r²SCAN run on intermetallic HfIrCo4 [F-43m] finished: formation energy per atom = -0.31 eV per atom
HSE run on LaPtP [I41md] finished: formation energy per atom = -1.59 eV per atom
RPA@r²SCAN run on orthorhombic ruthenium diboride (remark: doubtful: it includes the strain energy of another functional's geometry) finished: formation energy per atom = -0.25 eV per atom
r²SCAN run on intermetallic ZrAuIn [F-43m] finished: formation energy per atom = -0.62 eV per atom